Computed values

Crystal & Symmetry & Method & Remark & ΔE$_{mix}$ vs. C2/m PtSiS$_3$ and C2/m PtSiO$_3$ [meV atom⁻¹] \\
\hline
monoclinic Pt$_2$Si$_2$S$_3$O$_3$ & Cm & MACE-MPA-0 (machine-learned potential) & doubtful: it includes the strain energy of another functional's geometry & 64.66 \\
monoclinic Pt$_2$Si$_2$SO$_5$ & Cm & r2SCAN+rVV10 & doubtful: the cell and its end members may not have kept one structure & 152.8 \\
monoclinic Pt$_2$Si$_2$S$_5$O & Cm & MACE-MPA-0 (machine-learned potential) & doubtful: it includes the strain energy of another functional's geometry & -3.610 \\